Calculations on the (001) surface of In [I4/mmm] (9.1 Å film) with PW91 (remark: doubtful: it includes the strain energy of another functional's geometry) yield a surface energy of 0.37 J/m². In experiments on In (I4/mmm), the mean surface energy is 0.674 J/m² (high temperature, near melting point). Calculations on Ge at the As position in Nb3As [Pm-3n] (with 12.5% germanium) with r2SCAN meta-GGA yield a lattice constant a of 5.126 Å, a mean distance from the doped site to its 12 nearest neighbours of 2.868 Å and a change in volume per atom of 0.172 %. Calculations on a neutral O vacancy (site 3 of 3) in ordered Ge0.25Si0.75O2 [Cmmm] (relative to the pure elements, supercell of 24 atoms) with DFT (PBE) yield a formation energy of 4.47 eV. Calculations on the (1 0 0) facet of PdPtGeSi [Pmn21] (3.6 Å thick film) with r2SCAN+rVV10 yield a theoretical band gap of 0.00 eV.